compound & theory & remark & result \\
\hline
isolated P adatom on Hf(0001) & transition-state theory on PBEsol & the same calculation in r2SCAN+rVV10 missed its lab check on barriers & hopping rate per path in the easiest direction at 25 °C 7e+10 s⁻¹; hopping rate per path in the easiest direction at 100 °C 1.6e+11 s⁻¹ \\
a single Pd adatom on bare α-Al2O3(0001) & transition-state theory on r2SCAN+rVV10 & this method missed its lab check on barriers & hopping rate per path in the easiest direction at 25 °C 2.2e+07 s⁻¹; hopping rate per path in the easiest direction at 100 °C 2.3e+08 s⁻¹; hopping rate per path in the easiest direction at 250 °C 3.4e+09 s⁻¹; hopping rate per path in the easiest direction at 400 °C 1.5e+10 s⁻¹ \\
one adsorbed Ag atom on a (110)-oriented Cu substrate compressed by 3% along both in-plane directions & transition-state theory on PBEsol with r2SCAN+rVV10's prefactor & not checked against measurements & hopping rate per path in the easiest direction at 25 °C 1.8e+07 s⁻¹; hopping rate per path in the easiest direction at 100 °C 1.8e+08 s⁻¹; hopping rate per path in the easiest direction at 250 °C 2.5e+09 s⁻¹; hopping rate per path in the easiest direction at 400 °C 1.1e+10 s⁻¹ \\
individual Au adatom on Pt(111) at +1.5% (tensile) in-plane biaxial strain & transition-state theory on RPBE with PBEsol's prefactor & not checked against measurements & hopping rate per path in the easiest direction at 25 °C 8e+08 s⁻¹; hopping rate per path in the easiest direction at 100 °C 3.7e+09 s⁻¹; hopping rate per path in the easiest direction at 250 °C 2.1e+10 s⁻¹; hopping rate per path in the easiest direction at 400 °C 5.5e+10 s⁻¹ \\
isolated Au adatom on Ni(100) & transition-state theory on r2SCAN+rVV10 with RPBE's prefactor & this method missed its lab check on barriers & hopping rate per path in the easiest direction at 25 °C 56 s⁻¹; hopping rate per path in the easiest direction at 100 °C 7100 s⁻¹; hopping rate per path in the easiest direction at 250 °C 1.8e+06 s⁻¹; hopping rate per path in the easiest direction at 400 °C 3.8e+07 s⁻¹ \\
a single Ru adatom on Ta(110) with Pb in a quarter of its top layer & transition-state theory on RPBE with r2SCAN+rVV10's prefactor & not checked against measurements; probably depends on the cell's size; the added element's arrangement is assumed & hopping rate per path in the easiest direction at 25 °C 3.8e-13 s⁻¹; hopping rate per path in the easiest direction at 100 °C 3.7e-08 s⁻¹; hopping rate per path in the easiest direction at 250 °C 0.018 s⁻¹; hopping rate per path in the easiest direction at 400 °C 26 s⁻¹ \\
Ni_1 on clean TaC(100) & transition-state theory on RPBE with r2SCAN+rVV10's prefactor & the same calculation in r2SCAN+rVV10 missed its lab check on barriers & hopping rate per path in the easiest direction at 25 °C 8.6e+06 s⁻¹; hopping rate per path in the easiest direction at 100 °C 9.4e+07 s⁻¹; hopping rate per path in the easiest direction at 250 °C 1.4e+09 s⁻¹; hopping rate per path in the easiest direction at 400 °C 6.4e+09 s⁻¹ \\
isolated Na atom on a single WSe$_2$ layer & transition-state theory on r2SCAN+rVV10 & this method missed its lab check on barriers; only a scale, as the barrier is under 3 kT & hopping rate per path in the easiest direction at 25 °C 1.7e+11 s⁻¹; hopping rate per path in the easiest direction at 100 °C 3e+11 s⁻¹; hopping rate per path in the easiest direction at 250 °C 5.5e+11 s⁻¹; hopping rate per path in the easiest direction at 400 °C 7.8e+11 s⁻¹ \\
a single Mg adatom on 4H-SiC(0001), with one H on each top Si atom & transition-state theory on r2SCAN+rVV10 & this method missed its lab check on barriers; a barrier under about 0.01 eV isn't resolved; the prefactor is assumed, and may be tenfold off; only a scale, as the barrier is under 3 kT & hopping rate per path in the easiest direction at 25 °C 4.7e+12 s⁻¹; hopping rate per path in the easiest direction at 100 °C 6.3e+12 s⁻¹; hopping rate per path in the easiest direction at 250 °C 9.3e+12 s⁻¹; hopping rate per path in the easiest direction at 400 °C 1.2e+13 s⁻¹ \\
single Ru atom adsorbed on the Ir(111) surface at 1/4 ML C coverage & transition-state theory on PBEsol & not checked against measurements; the added element's arrangement is assumed; the prefactor is assumed, and may be tenfold off & hopping rate per path in the easiest direction at 25 °C 2.7e-14 s⁻¹; hopping rate per path in the easiest direction at 100 °C 6.6e-09 s⁻¹; hopping rate per path in the easiest direction at 250 °C 0.010 s⁻¹; hopping rate per path in the easiest direction at 400 °C 29 s⁻¹ \\
a single Ge adatom on monolayer MoTe2 & transition-state theory on PBEsol with r2SCAN+rVV10's prefactor & the same calculation in r2SCAN+rVV10 missed its lab check on barriers; the search for paths was incomplete; assumes that the spin changes freely along the path; functionals disagree on its spin; only a scale, as the barrier is under 3 kT & hopping rate per path in the easiest direction at 25 °C 2e+10 s⁻¹; hopping rate per path in the easiest direction at 100 °C 3.6e+10 s⁻¹; hopping rate per path in the easiest direction at 250 °C 6.7e+10 s⁻¹; hopping rate per path in the easiest direction at 400 °C 9.5e+10 s⁻¹ \\
In_1 on clean TiC(100) & transition-state theory on r2SCAN+rVV10 & this method missed its lab check on barriers & hopping rate per path in the easiest direction at 25 °C 5.2e+08 s⁻¹; hopping rate per path in the easiest direction at 100 °C 2.2e+09 s⁻¹; hopping rate per path in the easiest direction at 250 °C 1.1e+10 s⁻¹; hopping rate per path in the easiest direction at 400 °C 2.7e+10 s⁻¹ \\
Ga_1 on clean TiN(100) & transition-state theory on r2SCAN+rVV10 & this method missed its lab check on barriers & hopping rate per path in the easiest direction at 25 °C 460000 s⁻¹; hopping rate per path in the easiest direction at 100 °C 9.7e+06 s⁻¹; hopping rate per path in the easiest direction at 250 °C 3.1e+08 s⁻¹; hopping rate per path in the easiest direction at 400 °C 2.2e+09 s⁻¹ \\
one Ti adatom on graphene stretched biaxially by 3% & transition-state theory on r2SCAN+rVV10 & this method missed its lab check on barriers & hopping rate per path in the easiest direction at 25 °C 910000 s⁻¹; hopping rate per path in the easiest direction at 100 °C 3e+07 s⁻¹; hopping rate per path in the easiest direction at 250 °C 1.6e+09 s⁻¹; hopping rate per path in the easiest direction at 400 °C 1.5e+10 s⁻¹ \\
isolated H adatom on Ag(110) & transition-state theory on RPBE with r2SCAN+rVV10's prefactor & the same calculation in r2SCAN+rVV10 missed its lab check on barriers; only a scale, as the barrier is under 3 kT & hopping rate per path in the easiest direction at 400 °C 1.5e+12 s⁻¹ \\
P/1T-ZrS$_2$ monolayer (single adatom) & transition-state theory on rev-vdW-DF2 with r2SCAN+rVV10's prefactor & the same calculation in r2SCAN+rVV10 missed its lab check on barriers & hopping rate per path in the easiest direction at 25 °C 5e+06 s⁻¹; hopping rate per path in the easiest direction at 100 °C 6.6e+07 s⁻¹; hopping rate per path in the easiest direction at 250 °C 1.3e+09 s⁻¹; hopping rate per path in the easiest direction at 400 °C 6.5e+09 s⁻¹ \\